Crystal	Space group	System	Method	Remark	Photon energy at which the absorption coefficient reaches 1 μm⁻¹ [eV]
Rb2Te2	Pbam	-	r²SCAN+rVV10 with independent particles and HSE06's gap, where absorption reaches 1 per μm	by direct transitions alone, 0.46 eV above the indirect gap	1.45
NaInBr2	I41/amd, tetragonal	-	r²SCAN with independent particles and HSE06's gap, where absorption reaches 1 per μm	-	2.26
La2ZnO4	Pnma, orthorhombic	-	r²SCAN with independent particles and HSE06's gap, where absorption reaches 1 per μm	by direct transitions alone, 0.23 eV above the indirect gap	4.60
YZr3Rh3PtSb4	R3m, rhombohedral	-	r²SCAN with independent particles and HSE06's gap, where absorption reaches 1 per μm	0.52 eV above the gap	1.95
Li6Zn2In4Ga8Se12S5	P-3m1, trigonal	-	r²SCAN with independent particles and HSE06's gap, where absorption reaches 1 per μm	0.54 eV above the gap	1.86
GeAs2S	Pmn21, orthorhombic	-	r²SCAN+rVV10 with independent particles and HSE06's gap, where absorption reaches 1 per μm	0.44 eV above the gap	1.40
Cu12Si5O16	I23	-	r²SCAN with independent particles and HSE06's gap, where absorption reaches 1 per μm	by direct transitions alone, 0.96 eV above the indirect gap	4.11
MgFeScO4	P4122, tetragonal	gap: HSE06, wavelength: 193, thickness: 500	r²SCAN+U with independent particles and HSE06's gap, where absorption reaches 1 per μm	-	4.39
ordered W0.52Mo0.48Se0.96S1.04	P-6, hexagonal	gap: HSE06, wavelength: 589, thickness: 500	r²SCAN with independent particles and HSE06's gap, where absorption reaches 1 per μm	0.60 eV above the gap	2.12
Ba2CuO3	Immm, orthorhombic	-	r²SCAN+U with independent particles and r²SCAN+U's gap, where absorption reaches 1 per μm	by direct transitions alone, 0.08 eV above the indirect gap	1.54
YNbO3	Pca21, orthorhombic	-	r²SCAN with independent particles and HSE06's gap, where absorption reaches 1 per μm	-	2.25
SrLaMoTcO6	P21, monoclinic	-	r²SCAN+U with independent particles and r²SCAN+U's gap, where absorption reaches 1 per μm	by direct transitions alone, 0.45 eV above the indirect gap	1.24
Cu2FeRhO4	P2/m, monoclinic	gap: HSE06, wavelength: 193, thickness: 500	r²SCAN+U with independent particles and HSE06's gap, where absorption reaches 1 per μm	by direct transitions alone, 0.22 eV above the indirect gap	2.21
La3InSiTe7	P63, hexagonal	-	r²SCAN with independent particles and HSE06's gap, where absorption reaches 1 per μm	by direct transitions alone, 0.25 eV above the indirect gap	0.93
BaWS4	I41/a, tetragonal	gap: G0W0, wavelength: 589, thickness: 500	r²SCAN with independent particles and G0W0's gap, where absorption reaches 1 per μm	by direct transitions alone, 0.09 eV above the indirect gap	2.90
MgFe2PdO6	R3	gap: own, wavelength: 589, thickness: 200	r²SCAN+U with independent particles and r²SCAN+U's gap, where absorption reaches 1 per μm	-	1.63
Mg2Zn5Al2O14H14Br4Cl2F4	P-1, triclinic	-	r²SCAN+rVV10 with independent particles and HSE06's gap, where absorption reaches 1 per μm	by direct transitions alone, 0.12 eV above the indirect gap	3.12
In2GaGeS3	P-3m1, trigonal	-	r²SCAN with independent particles and HSE06's gap, where absorption reaches 1 per μm	0.57 eV above the gap	1.36
dipotassium triselenide	Cmc21, orthorhombic	-	an independent-particle absorption spectrum (r²SCAN+rVV10, shifted to HSE06's gap)	by direct transitions alone, 0.13 eV above the indirect gap	1.64
Pb4Zr3TiO12	Pm	gap: HSE06, wavelength: 589, thickness: 500	r²SCAN with independent particles and HSE06's gap, where absorption reaches 1 per μm	by direct transitions alone, 0.17 eV above the indirect gap	4.09
gallium(II) oxide	P42/m, tetragonal	-	r²SCAN with independent particles and HSE06's gap, where absorption reaches 1 per μm	by direct transitions alone, 0.36 eV above the indirect gap	3.80
Ca3Y9Al18CrSiO48	P1, triclinic	-	r²SCAN+U with independent particles and r²SCAN+U's gap, where absorption reaches 1 per μm	-	0.89
NdWN3	Pna21, orthorhombic	gap: own, wavelength: 1550, thickness: 500	r²SCAN with independent particles and r²SCANh's gap, where absorption reaches 1 per μm	-	2.14
CsGaSb4	Pnma, orthorhombic	gap: G0W0, wavelength: 589, thickness: 30	r²SCAN+rVV10 with independent particles and G0W0's gap, where absorption reaches 1 per μm	-	1.30